Simulation summary

When the SiH2(NH2)-H + HO2⁻ reaction in water oxidizing the Si-H bond (cluster model of hydrogen-rich nitride or polysilazane) (3 further explicit waters, etchant at 1 mol/L, multistep oxidation) is calculated with PBE0-D3(BJ)/SMD//B3LYP-D4 (remark: this method missed its lab check; the change with temperature is unreliable; probably overstates the barrier, as another protonated group would leave first), the common logarithm of the transition-state theory (TST) rate per bond per second in 1 molar etchant at 80 °C is 3.3.